Computed values

| Compound | Space group | Theory | Formation energy [eV per atom] |
|---|---|---|---|
| rhombohedral Tl₂BaO₂ | R3̄m | r2SCAN+rVV10 | -1.55 |